First-principles data

When the (110) surface of Rh3Ni7 (space group C2/m) (13.8 Å thick film) is calculated with DFT (r2SCAN) (remark: doubtful), the surface energy γ is 2.46 J/m^2.